Calculated properties

Compound  Space group  System  Functional  Valence band maximum below the vacuum level [eV]
Rb5H3Cl2  C2/m  (100) surface, 6.2 Å film  r²SCAN  3.6
AgC4N3  Ima2  sheet, 2 layers  HISS  7.0